| formula | case | method | remark | ⁶⁷Zn quadrupole coupling C_Q (eQV_zz/h) [MHz] |
|---|---|---|---|---|
| low-density amorphous InGaZnO$_{4}$ (4.75 g/cm³) | Zn atom (bonded to 4 O; 2.99 Å from the defect) at interstitial H (charge +1; as a hydroxyl; nearest metals In at 2.6 Å, In at 2.6 Å, Zn at 2.8 Å, In at 2.8 Å and Zn at 3.0 Å) | HSE06 on r2SCAN geometries | such values missed their lab check; a learned potential made the glass | 24.7 |